a-SiO2 surface covered with fluorine at 4.1 atoms/nm², methoxo(methyl)bis(methylcyclopentadienyl)hafnium adsorbed, 1.45 nm² periodic slab model | ωB97M-V//r2SCAN+rVV10 (remark: not checked against measurements; one patch of a glass that a learned potential made; the adsorbed molecule has a nearly broken bond; the slab has a lower form) | energy of molecular adsorption, with negative values meaning bound -1.07 eV
Ru(0001)-(2×2)-O (0.25 ML, hcp sites), methoxo(methyl)bis(methylcyclopentadienyl)hafnium adsorbed, 1.01 nm² periodic slab model | rev-vdW-DF2//r2SCAN+rVV10 (remark: not checked against measurements; crowded by its periodic images) | energy of molecular adsorption, with negative values meaning bound -1.31 eV
bare TiN(100), bis(ethylcyclopentadienyl)ruthenium adsorbed on a full inhibitor layer of octylphosphonic acid (bound by OctPO3H2 → PC8H18O3* + ½ H2; 5.0 per nm²), less one molecule per cell,, 1.78 nm² cell | rev-vdW-DF2//r2SCAN+rVV10 (remark: not checked against measurements; its electronic state is in doubt) | energy of molecular adsorption, with negative values meaning bound -0.50 eV
clean (110) surface of molybdenum, MoCl5 adsorbed on a full inhibitor layer of hexanethiol (bound by HexSH → C6H13S* + ½ H2; 5.9 per nm²), less one molecule per cell,, 1.54 nm² periodic slab model | rev-vdW-DF2//r2SCAN+rVV10 (remark: not checked against measurements; it binds more strongly between the inhibitors; the adsorbed precursor is ionized, so this holds only at about one per cell; the reference layer relaxed to a lower form) | energy of molecular adsorption, with negative values meaning bound -1.43 eV
amorphous Al2O3 with 7.2×10¹⁴ OH/cm², bis(acetylacetonato)dioxomolybdenum adsorbed on a full inhibitor layer of acetylacetone (enol) (bound by Hacac + OH* → C5H7O2* + H2O; 3.6 per nm²), less one molecule per cell,, 1.11 nm² periodic slab model | optB88-vdW//r2SCAN+rVV10 (remark: not checked against measurements; crowded by its periodic images; one patch of a glass that a learned potential made; the slab has a lower form) | energy of molecular adsorption, with negative values meaning bound -1.39 eV
amorphous Si3N4 with 4.3 NH2 and 4.3 NH per nm², tris(acetylacetonato)iridium adsorbed, 2.33 nm² cell | optB88-vdW//r2SCAN+rVV10 (remark: not checked against measurements; one patch of a glass that a learned potential made; the slab has a lower form) | energy of molecular adsorption, with negative values meaning bound -1.22 eV
clean (110) surface of tungsten, H2O adsorbed on a full inhibitor layer of octylphosphonic acid (bound by OctPO3H2 → PC8H18O3* + ½ H2; 5.4 per nm²), 1.48 nm² periodic slab model | r2SCAN+rVV10 (remark: this method missed its lab check on layers' densities and losses) | energy of molecular adsorption, with negative values meaning bound -0.62 eV
Si0.5Ge0.5(100) with Si–Ge dimers each carrying OH on the Si and H on the Ge, the OH alternating sides along the row, tetrakis(dimethylamido)hafnium adsorbed on a full inhibitor layer of (dimethylamino)trimethylsilane (bound by SiMe3(NMe2) + H* → SiC3H9* + C2H7N; 3.3 per nm²), 1.22 nm² periodic slab model | r2SCAN+rVV10 (remark: not checked against measurements; one random arrangement of the alloy) | energy of molecular adsorption, with negative values meaning bound -0.62 eV
amorphous MoO3 with 4.1 OH per nm² (a model of molybdenum's native oxide), carrying the product of Ru(chd)(CO)3 → Ru(chd)(CO)2* + CO, H2 adsorbed, 1.46 nm² periodic slab model | HSE06-D3(BJ)//r2SCAN+rVV10 (remark: not checked against measurements; its electronic state is in doubt; one patch of a glass that a learned potential made; the precursor's own reaction is doubtful) | energy of molecular adsorption, with negative values meaning bound -0.10 eV
bare tetragonal W2N(001), of the β-Mo2N type, MoO2Cl2 adsorbed on a full inhibitor layer of (dimethylamino)trimethylsilane (bound by SiMe3(NMe2) → SiC5H14N* + ½ H2; 2.0 per nm²), 1.46 nm² cell | rev-vdW-DF2//r2SCAN+rVV10 (remark: not checked against measurements; its electronic state is in doubt; the slab has a lower form) | energy of molecular adsorption, with negative values meaning bound -5.39 eV
amorphous TiO2 with 4.1×10¹⁴ OH/cm², TiCl4 adsorbed on a full inhibitor layer of acetylacetone (enol) (bound by Hacac + OH* → C5H7O2* + H2O; 2.0 per nm²), 1.46 nm² periodic slab model | r2SCAN+rVV10 (remark: not checked against measurements; one patch of a glass that a learned potential made) | energy of molecular adsorption, with negative values meaning bound -1.18 eV
hydroxylated h-La2O3(0001) with 10.0 OH nm⁻², tricarbonyl(2,3-dimethylbutadiene)ruthenium adsorbed, 1.20 nm² periodic slab model | ωB97M-V//r2SCAN+rVV10 (remark: not checked against measurements; the slab has a lower form; the surface has many forms, and lower ones may exist) | energy of molecular adsorption, with negative values meaning bound -0.86 eV
amorphous HfO2 with 6.7×10¹⁴ OH/cm², (cyclopentadienyl)tris(dimethylamido)hafnium adsorbed on a full inhibitor layer of octylphosphonic acid (bound by OctPO3H2 + OH* → PC8H17O3* + H* + H2O; 5.0 per nm²), 1.19 nm² periodic slab model | optB88-vdW//r2SCAN+rVV10 (remark: not checked against measurements; one patch of a glass that a learned potential made; the reference layer relaxed to a lower form) | energy of molecular adsorption, with negative values meaning bound -0.87 eV
bare Cu(111), H2O adsorbed on a full inhibitor layer of benzenethiol (bound by PhSH → C6H5S* + ½ H2; 5.4 per nm²), 1.48 nm² cell | RPBE//r2SCAN+rVV10 (remark: r2SCAN+rVV10 missed its lab check on layers' densities and losses; includes a rearrangement of the surface) | energy of molecular adsorption, with negative values meaning bound 0.80 eV
bare cubic TaN(100), distorted, HfCl4 adsorbed on a full inhibitor layer of acetic acid (bound by AcOH → C2H3O2* + ½ H2; 5.2 per nm²), 1.54 nm² cell | r2SCAN+rVV10 (remark: not checked against measurements; its electronic state is in doubt; the ideal slab's distortion is peculiar to this cell) | energy of molecular adsorption, with negative values meaning bound -0.36 eV
a-Si2N2O with NH2, OH and NH surface densities of 1.7, 3.4 and 3.4 nm⁻², tricarbonyl(2,3-dimethylbutadiene)ruthenium adsorbed, 1.18 nm² periodic slab model | HSE06-D3(BJ)//r2SCAN+rVV10 (remark: not checked against measurements; one patch of a glass that a learned potential made; the slab has a lower form) | energy of molecular adsorption, with negative values meaning bound -0.88 eV